We ran LDA on GaB2P3 in P3m1 (biaxially strained by +0.8% in the (0001) plane) and found that its energy relative to the unstrained cell is 1.437 meV/atom and its mean in-plane stress, positive in tension is 2.124 GPa.

We ran LDA on HfZrGe2O8 in I-4m2 (+3% biaxial strain in the (100) plane) and found that its computed smallest direct gap is 3.877 eV.